DFT results

Q: What does DFT-r2SCAN give for intermetallic Y3Cu5 in Cmcm?
A: The incompressibility is 80 GPa.

Q: What does DFT-r2SCAN give for Cu4Ge3O8(AsO4) in Pmm2?
A: The incompressibility is 43 GPa.

Task: estimate the DFT-r2SCAN result for the sodium manganese silicide NaMn3Si3 in P6_3/m.
Answer: shear elastic modulus 39 GPa and Young modulus 100 GPa

Q: What does DFT-r2SCAN give for the (112) surface of γ''-NbNi3 in I4/mmm (slab: large)?
A: The meta-GGA (r2SCAN) adsorption energy for *H is -0.80 eV, the meta-GGA (r2SCAN) adsorption energy for *N is -0.80 eV and the difference in adsorption energies (H minus N) at the r²SCAN level is 0.00 eV.

Q: What does an optimally tuned hybrid (PBE-based, with a spin-orbit correction) give for the rubidium copper protactinium sulfide RbCu2PaS4 in Cmcm?
A: The calculated band gap indirectness (E_dir − E_g) from the optimally tuned hybrid is 0.23 eV.

Q: What does r2SCAN+U give for Co2TeO6 in P321?
A: The E_f(V_O) at the surface is 0.73 eV.

Q: What does r2SCAN+rVV10 give for the cesium scandium oxide Cs2Sc4O7 in P-31m?
A: The calculated band gap is 4.58 eV.

Q: What does DFT-HSE06 give for BaPt in Fm-3m?
A: The calculated smallest direct gap is 0.44 eV and the calculated band-gap energy (incl. SOC) is 0.35 eV.

Q: What does DFT-r2SCAN give for intermetallic TiW2Cd in P4/nmm?
A: The E_form is -0.02 eV/atom.

Q: What does DFT-HSE06 give for AlSCl in P-3m1?
A: The calculated band gap is 4.64 eV.

Q: What does DFT-HSE06 give for the silver magnesium gallium selenide AgMg6GaSe8 in F-43m?
A: The calculated band gap is 1.20 eV.

Q: What does RPBE give for the Mo3S3Br(10-11) surface in R-3?
A: The ΔE_ads of undissociated H2O at the RPBE level is -0.51 eV.